DFT (PBEsol) predicts that the (10-10) surface of Mn2Co3Ge in P-3m1 (10.4 Å film) has a calculated band gap of 0.00 eV.

DFT (PBEsol) gives Co2 Sn1 Ti1 in P4/mmm, No. 123 a calculated band gap of 0.00 eV.

hybrid DFT (HSE06) predicts that Lu1 Na1 S2 in I4₁/amd, No. 141 has a calculated band gap of 3.18 eV.

hybrid DFT (HSE06) gives the (100) surface of MgNi6In5 in C2/m (6.5 Å film) a calculated band gap of 0.00 eV.

DD-PBE0 gives B2 Ca1 Ga2 O7 in R-3c, No. 167 a calculated band gap of 7.75 eV.

DFT (r2SCAN) gives Ir2 Pd1 Y4(0001) surface in R-3m, No. 166 (15.6 Å film) a calculated band gap of 0.00 eV.

DFT (PBEsol) predicts that the (110) surface of TaCu5 in P4/mmm (7.7 Å film) has a calculated band gap of 0.00 eV.

hybrid DFT (HSE06) gives the (001) surface of MgIn8 in I4/mmm (9.8 Å film) a calculated band gap of 0.00 eV.